We ran HSE06 on r2SCAN geometries on an O atom (bonded to 1 In and 3 Ga; 2.74 Å from the defect) at an O vacancy holding one H (charge -1; as H on metal; the missing O was bonded to 3 In and 1 Ga; nearest metals In at 1.9 Å, In at 2.0 Å, Ga at 2.1 Å, In at 2.7 Å and Ga at 3.7 Å) in amorphous indium gallium oxide with an atomic In:Ga ratio of 3:1 (remark: such values missed their lab check; a learned potential made the glass; it may ionize in a larger cell; metals trap two of the electrons, and in HSE06 such forms are almost never as stable as charge +1) and found that its ¹⁷O quadrupolar coupling constant C_Q is 2.35 MHz.
When Os on Al's site in alpha-Al2O3 (R-3c) (charge 0, spin 1/2, about C3 symmetry, nucleus: O with 4 Al at 1.84 to 1.99 Å, 4.39 Å from the atom with the most spin, mean of 3 alike) is calculated with HSE06, the a$_{iso}$(¹⁷O) is -1.43 MHz, the anisotropic ¹⁷O hyperfine coupling constant b (A∥ = a + 2b) is -0.35 MHz, the quadrupolar coupling constant χ of oxygen-17 is 2.22 MHz, the asymmetry of the EFG tensor is 0.29, the N↑ − N↓ in the atom's Voronoi cell is 0.001 electrons and the l = 1 component of the spin population in the atom's PAW sphere is 0.001 electrons.
When the reaction Mo(acac)3* → Mo(acac)2* + acac* on Mo(110) precovered with 9.1 O per nm² (1.75 nm² cell, acac: acetylacetonate) is calculated with harmonic transition-state theory on RPBE//rev-vdW-DF2 (remark: a lower path may have been missed; may be too fast, as any rise to the separated fragments isn't counted; the reactant is unbound in this method, so this means little), the decadic logarithm of the forward rate coefficient in s⁻¹ at 200 °C is 10.4, the decadic logarithm of the forward rate coefficient in s⁻¹ at 300 °C is 10.8 and the decadic logarithm of the forward rate coefficient in s⁻¹ at 400 °C is 11.1.
When scandium nitride (ScN) (#225) (in shear on (001) along [110], other stresses relaxed) is calculated with r²SCAN, the volume strain ε$_V$ under 1.4% applied shear strain is 0.0 %, the volume strain ε$_V$ under 3.5% applied shear strain is 0.0 %, the volume strain ε$_V$ under 7% applied shear strain is 0.0 %, the volume strain ε$_V$ under 10.5% applied shear strain is -0.1 %, the volume strain ε$_V$ under 14% applied shear strain is -0.1 % and the volume strain ε$_V$ under 17.5% applied shear strain is 0.0 %.
When a Ga dangling bond (backed by three N) near the interface of HfO2 on GaN(0001) (0.7 Å into the GaN from interface 1, the Ga face, (0001), of GaN against HfO2, total charge 0, reaction: Ga• + NH3 → Ga-NH2 + H) is calculated with HSE06 (remark: one path at one site in one model; the released atom ends up bonded, not free; the path may cross electronic states; an end point may not be fully relaxed; may include a change elsewhere in the stack; more than one step, with one saddle converged; the products have a lower arrangement; the end differs between HSE06 and r2SCAN; not checked against measurements), the backward barrier is 1.13 eV.
We ran ωB97M-V/SMD//B3LYP-D4 on OH⁻ cleavage of the Si-O bond in Si(OSiH$_3$)$_2$(OH)-OH, a cluster model of SiO$_2$, in aqueous solution (3 further explicit waters, etchant at 1 mol/L, associative path) (remark: this method missed its lab check) and found that its electronic complexation energy (reactant complex minus separated reactants) is -94.8 kJ mol⁻¹, its electronic energy of the first transition state (Si–O bond formation with hydrogen transfer) with respect to the isolated reactants is -42.4 kJ mol⁻¹, its electronic energy of INT (adduct) relative to infinitely separated reactants is -85.5 kJ mol⁻¹, its electronic energy of the second transition state (Si–O bond breaking with hydrogen transfer) with respect to the isolated reactants is -45.6 kJ mol⁻¹ and its ΔE$_{elec}$ of the product complex vs. separated reactants is -92.1 kJ mol⁻¹.
We ran DD-PBE0 on HSE06 geometries on a Fe–Hf defect pair (Fe$_{\mathrm{Ga}}$–Hf$_{\mathrm{Ga}}$) in beta-Ga$_2$O$_3$ (charge +1, spin 5/2, on the Ga site with 6 O at a mean 2.00 Å and the Ga site with 6 O at a mean 2.00 Å, about C1 symmetry, nucleus: Hf with 6 O at 2.01 to 2.15 Å, part of the defect, 3.13 Å from the atom with the most spin) and found that its N↑ − N↓ in the atom's Voronoi cell is 0.001 electrons.
We ran HSE06-D3(BJ)//r2SCAN+rVV10 with a ωB97M-V cluster correction on the etch step (*O)SiF2(CH3) + HCl(g) → *OH + SiClF2(CH3)(g) (HCl breaking the last Si-O back bond) on α-cristobalite SiO2(101) with 4.9 single silanols per nm² (1.63 nm² cell) (remark: r2SCAN+rVV10 missed its lab check on barriers) and found that its activation energy E$_a$ with respect to the adsorbed reactant state is 1.28 eV, its transition-state energy relative to the separated reactants is 0.93 eV, its backward activation energy E$_a$,b (adsorbed products as reference) is 0.75 eV and its effective activation energy E$_a$,eff (largest rise from any state to any subsequent state, desorption included) is 1.28 eV.
When AlH(CH$_3$)Cl on Al-terminated NiAl(100) is calculated with detailed balance with unit sticking on RPBE//rev-vdW-DF2 (remark: the same calculation in rev-vdW-DF2 missed its lab check on binding energies), the log₁₀ of the desorption rate coefficient in s⁻¹ at 200 °C is -1.5, the log₁₀ of the desorption rate coefficient in s⁻¹ at 300 °C is 1.8 and the log₁₀ of the desorption rate coefficient in s⁻¹ at 400 °C is 4.0.
We ran r²SCAN on an O atom (bonded to 4 Zn; 2.78 Å from the defect) at an O vacancy with one H 4.0 Å away (charge -1; as H on metal; the missing O was bonded to 1 In, 1 Ga and 1 Zn; the metals nearest to the vacant site are Ga at 1.4 Å, In at 1.7 Å, Zn at 2.2 Å, Zn at 3.3 Å and In at 3.5 Å) in non-crystalline InGaZnO$_4$ (remark: not checked against measurements; a learned potential made the glass; metals trap two of the electrons, and in HSE06 such forms are almost never as stable as charge +1; without the cell's charged background, about 0.2 eV higher per unit of positive charge; with the core hole its sign may differ) and found that its initial-state O 1s core-level binding energy shift relative to the O average in the defect-free film is 0.19 eV and its defect-induced initial-state shift in the O 1s binding energy of the same atom is 0.00 eV.
We ran harmonic transition-state theory on rev-vdW-DF2 on CH$_3$CH$_2$OH(ads) → CH$_3$CH$_2$O(ads) + H(ads) on Ru(0001) with 1.3 nm⁻² of preadsorbed 2,4-dimethylpentadienyl (1.59 nm² cell, dmpd: 2,4-dimethylpentadienyl) (remark: this method missed its lab check on clean surfaces' barriers; any barrier to entering the layer is left out) and found that its log10 of the reactive sticking probability at 300 °C, assuming no blocking by the layer is -1.3.
We ran PBEsol on rescaled r2SCAN geometries on a free-standing 1.22 nm thick (100) film of PtAl (P213) (10 atomic layers, both faces Al/Pt-terminated and cut 0.92 Å above the next Al/Pt layer, with 4.2 F atoms/nm² adsorbed in an ordered layer on the top face, 300 K, current along the more conductive in-plane <100> axis) (remark: not checked against measurements) and found that its width-normalised Sharvin conductance G$_{Sh}$/W is 4.24 G₀/nm, its ballistic conductance normalised to cross-sectional area is 0.270 ×10¹⁵ S/m², its bulk-normalized ballistic conductance per area is 1.29, its σ/σ$_{bulk}$ (same constant τ) is 1.17 and its ballistic conductance ratio G/G$_{clean}$ (same crystallographic direction) is 0.848.
When dissolved Nb in Ni2Si (Pnma) (rich limits set by the pure elements or spontaneous vacancies, ignoring other compounds) is calculated with RPBE on r2SCAN geometries (remark: not checked against measurements; the whole cell distorts, so it may depend on the cell's size; this route is in doubt), the equilibrium interstitial diffusion activation energy Q in the Ni-rich limit, measured from its lowest-energy site is 4.57 eV and the equilibrium interstitial diffusion activation energy Q in the Si-rich limit, measured from its lowest-energy site is 4.75 eV.
We ran r2SCAN+rVV10 on wurtzite Al0.75Sc0.25N with Zn on 8.33% of the cation sites and Zr on 8.33% of the cation sites (stress-free, one quasi-random Al28Sc12Zr4Zn4N48 cell, uniform polarization reversal through the layered hexagonal structure) and found that its V‡ per cation site is 22.44 Å^3, its (c/a)_TS is 1.277 and its computed electronic band gap (at the transition state) is 1.62 eV.
We ran r²SCAN on an O atom (bonded to 3 In, 1 Ga and 1 Zn; to 3 In and 1 Ga without the defect; 2.82 Å from the defect) at an O vacancy holding one H (charge -1; as H on metal; the missing O was bonded to 3 In and 1 Zn; nearest metals In at 1.9 Å, Zn at 2.2 Å, In at 2.3 Å, In at 2.5 Å and Ga at 3.2 Å) in amorphous InGaZnO_x (In/Ga/Zn molar ratio 4/1/1) (remark: such values missed their lab check; a learned potential made the glass; it may ionize in a larger cell; metals trap two of the electrons, and in HSE06 such forms are almost never as stable as charge +1) and found that its ¹⁷O quadrupolar coupling constant C_Q is -1.88 MHz and its asymmetry η$_Q$ of the quadrupole coupling tensor is 0.69.
We ran r²SCAN on a Ga–F defect pair (Ga$_{\mathrm{Zr}}$–F$_{\mathrm{i}}$) in monoclinic ZrO$_2$ (charge -2, on the O site with 3 Zr at 2.05 to 2.16 Å) and found that its mean Bader charge on 2 O atoms at 3.8 Å from the defect centre is -1.34 e, its QTAIM charge of a single Zr atom 3.9 Å away from the defect centre is 2.66 e, its QTAIM charge of a single O atom 4.0 Å away from the defect centre is -1.37 e and its QTAIM charge of a single Zr atom 4.5 Å away from the defect centre is 2.65 e.
When a B–Mg defect pair (B$_{\mathrm{C}}$–Mg$_{\mathrm{Si}}$) in 4H-SiC (on the hexagonal site of Si and the quasi-cubic site of C, net spin 1 μB at charge 0 and 0 μB at charge -1) is calculated with r²SCAN (remark: one charge is never the lowest (negative U); such energies were too low in their lab check), the vertical PL energy, conduction band electron captured by the defect at q = 0 is 1.95 eV, the vertical excitation energy from the defect level to the CBM, initial charge state -1 is 2.38 eV, the vertical emission energy for recombination of a valence band hole with the defect in charge state -1 is 0.23 eV and the vertical hole photoionization energy of the defect in charge state 0 is 0.66 eV.
When a bilayer of GaSe-type GaInS2 (S-In-Ga-S from the bottom) on HfSe2 midway between AbC AccA and AbC BaaB stacking (sites lettered from the bottom, anions in capitals, strained to a common lattice) is calculated with rev-vdW-DF2 (remark: not checked against measurements), the potential step (top vacuum minus bottom vacuum) is 300.8 mV.
When a Zn atom (neighbours O at 1.93, 1.93, 2.06 and 2.15 Å; nearest metal Ga at 3.09 Å; 2.27 Å from the defect) at an O vacancy (charge +2; the missing O was bonded to 3 Ga and 1 Zn; nearest metals Zn at 2.3 Å, Ga at 2.4 Å, Ga at 2.5 Å, Ga at 2.6 Å and Ga at 3.2 Å) in amorphous gallium zinc oxide with an atomic Ga:Zn ratio of 5:1 is calculated with r²SCAN (remark: such values missed their lab check; a learned potential made the glass; includes a lasting rearrangement of the glass), the ⁶⁷Zn NQCC (C_Q) is -26.3 MHz and the asymmetry η$_Q$ of the quadrupole coupling tensor is 0.44.
We ran r²SCAN on Ti on Hf's site next to interstitial N in monoclinic HfO2 (P21/c) (charge +2, C1 symmetry, local vibrational mode: the 2nd highest of 2, an asymmetric O-N-O stretch) and found that its fraction of the mode's kinetic energy localized on the defect's N atom is 0.61, its fractional contribution to the kinetic energy of the mode from one oxygen atom located 1.37 Å from the defect nitrogen is 0.20 and its fractional contribution to the kinetic energy of the mode from one oxygen atom located 1.36 Å from the defect nitrogen is 0.13.
We ran RPBE on r2SCAN+rVV10 geometries on a shorted capacitor of polar (Pca21) Hf0.5Zr0.5O2 (001) between W(110) electrodes (8 cation planes thick, ordered alloy, bcc W strained to fit the film, single domain, polarization counted from cubic fluorite, with Sn in place of all the outermost cations at its top interface, polarized away from the top interface) (remark: not checked against measurements; an interface reacted) and found that its out-of-plane internal field E$_{int}$ in the film (positive if parallel to the polarization) is -1.3 MV/cm.
When the reaction Ni(tmeda)* → Ni* + tmeda* on Al-terminated Ni2Al3(10-11) (tmeda: tetramethylethylenediamine) is calculated with RPBE//rev-vdW-DF2 (remark: this method puts whole depositions too far uphill), the Δ$_r$E for separately adsorbed species is 0.31 eV.
We ran r²SCAN on an O atom (bonded to 3 In and 1 Zn; 3.87 Å from the defect) at interstitial H (charge -1; as a hydroxyl; nearest metals Zn at 2.6 Å, In at 2.6 Å, In at 2.9 Å, In at 2.9 Å and In at 3.0 Å) in amorphous InGaZnO_x (In/Ga/Zn molar ratio 2/1/2) (remark: not checked against measurements; a learned potential made the glass; it may ionize in a larger cell; metals trap two of the electrons, and in HSE06 such forms are almost never as stable as charge +1; without the cell's charged background, about 0.2 eV higher per unit of positive charge; with the core hole its sign may differ) and found that its initial-state O 1s core-level binding energy shift relative to the O average in the defect-free film is -0.24 eV and its defect-induced initial-state shift in the O 1s binding energy of the same atom is -0.16 eV.
We ran harmonic transition-state theory on RPBE//rev-vdW-DF2 on H transfer to the surface (SiH$_3$N(CH$_3$)$_2$* → SiH$_2$N(CH$_3$)$_2$* + H*) on the Si-terminated (112) slab of tetragonal MoSi$_2$ with a preadsorbed I layer of 5.6 atoms nm⁻² (1.24 nm² cell) (remark: the surface itself rearranges; the layer rearranges into a higher form than its reference, and a lower one may exist; the search may have missed a lower arrangement of the layer; may be too fast, as any rise to the separated fragments isn't counted; the reactant is unbound in this method, so this means little) and found that its decadic logarithm of the forward rate coefficient in s⁻¹ at 200 °C is 7.8, its decadic logarithm of the forward rate coefficient in s⁻¹ at 300 °C is 8.6 and its decadic logarithm of the forward rate coefficient in s⁻¹ at 400 °C is 9.2.
When the aqueous cleavage of the Si-Si bond of Si(OH)3-SiH2PH2 (a cluster model of phosphorus-doped silicon) by water (3 further explicit waters, in pure water, an alternative to the lowest path found, associative path) is calculated with r2SCAN-D4/SMD//B3LYP-D4 (remark: this method missed its lab check), the effective activation Gibbs energy at 25 °C (maximum rise above the lowest preceding minimum, reactants included) is 93.7 kJ mol⁻¹.
When Al on Si's site next to B on Si's site in Si2N2O (Cmc21) (charge +1, spin 3/2, about C1 symmetry, nucleus: B with 1 O at 1.43 Å and 3 N at 1.54 to 1.66 Å, part of the defect, 1.59 Å from the atom with the most spin) is calculated with HSE06 (remark: in a test radical the isotropic part was over 25% off the all-electron value), the smallest-magnitude ¹¹B A-tensor principal component is -10.2 MHz, the intermediate-magnitude principal value of the ¹¹B hyperfine tensor is -11.5 MHz, the ¹¹B principal hyperfine component A$_{zz}$ (largest in magnitude) is -12.6 MHz and the core-polarization correction to the ¹¹B Fermi-contact hyperfine coupling is 1.22 MHz.
We ran r2SCAN with a full core hole on an O atom (neighbours Zn at 1.91 Å (which has 4 O), Zn at 1.96 Å (4 O), Zn at 2.00 Å (4 O), In at 2.18 Å (5 O)) in amorphous indium zinc oxide with an atomic In:Zn ratio of 1:2 (defect-free, quenched sample 1, 1 eV broadening, energy scale calibrated to ZnO's measured peak) (remark: such values missed their lab check; a learned potential made the glass) and found that its oxygen K-edge XAS onset (0.25 Mb cross-section threshold) is 532.01 eV, its spectral centroid E$_c$ of the oxygen K-edge absorption in the range 528 to 548 eV is 538.62 eV, its X-ray absorption peak energy E$_p$ (O K edge, 1st of 2 peaks) is 534.7 eV and its absorption peak position E$_{peak}$ at the O K edge (peak 2 of 2) is 536.9 eV.
We ran HSE06 on interstitial Ar in monoclinic As2Se3 (P21/c) (remark: the carriers may be the host's own; a lower state may be missing; this method missed its lab check) and found that its lower end of the stable charge-state range is -2 e.
We ran rev-vdW-DF2 on MoSSe (S-Mo-Se upward) sliding atop MoSSe (Se-Mo-S upward) from AbA BcB to AbA CaC stacking (under a vertical pressure of 4 GPa, sites lettered from the bottom, anions in capitals) (remark: not checked against measurements; sensitive to the choice of valence shells) and found that its barrier height along the sliding path is 41.46 meV per unit cell, its lateral sliding barrier divided by the in-plane cell area is 4.595 meV/Å^2 and its max. interlayer shear stress is 1236 MPa.
When an O atom (bonded to 4 Zn; 3.52 Å from the defect) at an O vacancy (charge +2; the missing O was bonded to 1 In, 1 Ga and 2 Zn; nearest metals Zn at 2.2 Å, Ga at 2.3 Å, Zn at 2.4 Å, In at 2.6 Å and Zn at 3.4 Å) in amorphous In-Ga-Zn oxide (In:Ga:Zn = 2:1:3) is calculated with r²SCAN (remark: such values missed their lab check; a learned potential made the glass), the ¹⁷O quadrupolar coupling constant C_Q is -2.64 MHz and the asymmetry η$_Q$ of the quadrupole coupling tensor is 0.47.
When interstitial H in amorphous In-Ga-Zn-O with an In:Ga:Zn atomic ratio of 2:1:1 (171-atom sample no. 8) is calculated with HISS + transition-state theory with r2SCAN prefactors (remark: a learned potential made the glass; the activation energy is too high, to judge by measurements), the lg(D$_0$ / cm² s⁻¹), charge state +1, Arrhenius fit over 100–400 °C is -1.8.
When an N vacancy with added O near the interface of Si$_3$N$_4$ on the polar faces of GaN (3.9 Å into the GaN from interface 1, the Ga face, (0001), of GaN against Si3N4) is calculated with HSE06 (remark: one site in one model; shallow levels aren't counted), the charge state stable throughout the band gap of GaN is 1 e.